Simulation summary

Compound & Space group & Theory & Remark & Formation energy referenced to the Pm phases of TiV$_{2}$NbO$_{8}$ and TiTa$_{2}$NbO$_{8}$ [meV per atom] \\
\hline
NbVTaTiO$_{8}$ & Pmm2 & optB88-vdW & doubtful: the cell and its end members may not have kept one structure & -16.07 \\